DFT results

CH2CHCCH_ads on molybdenum (111)
functional: rev-vdW-DF2
d(C_ads–Mo_surf), shortest: 2.08 Å
longest intra-adsorbate C-H bond length: 1.14 Å
largest C-C bond length inside the adsorbate: 1.49 Å